{"formula": "Ge2 Si3 Sn3", "sg": "P3m1, no. 156", "case": "neutral interstitial germanium (Ge_{i}), 32-atom supercell", "xc": "DFT (r2SCAN)", "calculated occupied-unoccupied gap [eV]": 0.000}
{"formula": "Y5As3", "sg": "P-31m", "xc": "vdW-DF3-opt1", "DOS near E_F (about ±0.4 eV) [states/eV per atom]": 0.735}
{"formula": "La1 N1 Rh2 Si2", "sg": "I4/mmm, no. 139", "xc": "HSE12s", "DOS near E_F (about ±0.2 eV) [states/eV per atom]": 0.274}
{"formula": "cesium strontium bromide (CsSrBr3)", "sg": "R3c, no. 161", "case": "(11-20) slab, 12.5 Å thick film", "xc": "hybrid DFT (HSE06)", "electron affinity [eV]": 2.01}
{"formula": "C2 N1 Ti9 Zn3", "sg": "P-3m1, no. 164", "xc": "PET-MAD-S 1.6 (machine-learned potential)", "E_form [eV atom⁻¹]": -0.70}
{"formula": "Ag1 S1 Se1 Y1(10-11) slab", "sg": "R-3m, no. 166", "case": "11.2 Å thick film", "xc": "HISS", "electron affinity [eV]": 3.52}
{"formula": "Sr3 Zn11", "sg": "C2/m, no. 12", "case": "neutral oxygen interstitial defect (O_{i}), 28-atom supercell", "xc": "TM", "DOS near E_F (about ±0.4 eV) [states/eV per atom]": 0.367}
{"formula": "B6 Co21 Ga2", "sg": "Fm-3m, no. 225", "case": "iron at the cobalt position (Fe_{Co}) (next to 2 B), site fraction 1/21", "xc": "HISS", "remark": "doubtful: the cells may be in different spin or electronic states, so their differences needn't come from the stated change", "DOS near E_F (about ±0.4 eV) [states/eV per atom]": 0.178, "electron spin polarization in an energy window around E_F [%]": -10.08, "total magnetization of the cell [μB]": 36.87, "maximum local spin moment [μB]": 3.280}
{"formula": "trirutile-type magnesium tantalate", "case": "platinum at the magnesium position (Pt_{Mg}), site fraction 1/4", "xc": "hybrid DFT (HSE06)", "substitution energy [eV]": 6.93}
{"formula": "Al4 Mn1 Pt2", "sg": "R-3m, no. 166", "xc": "DFT-PBEsol", "DOS near E_F (about ±0.4 eV) [states/eV per atom]": 0.562, "electron spin polarization in an energy window around E_F [%]": -61.00, "maximum local spin moment [μB]": 2.177}
{"formula": "Ni4Zn3Ga", "sg": "Pmma", "case": "neutral Ga vacancy, 32-atom cell, from the pure elements", "xc": "hybrid DFT (HSE06)", "remark": "doubtful: it includes the strain energy of another functional's geometry", "ΔE_f [eV]": 2.75}
{"formula": "Fe1 Nb2(100) slab", "sg": "I4/mmm, no. 139", "case": "4.7 Å thick film", "xc": "DFT-PBEsol", "E_vac − E_F [eV]": 3.97}